Simulation summary

## Ta3NbPt12 [Fmm2]
r²SCAN+D3(BJ) results
remark: doubtful: it includes the strain energy of another functional's geometry
energy of mixing from TaPt3 and NbPt3 in the Pmmn structure: -0.089 meV/atom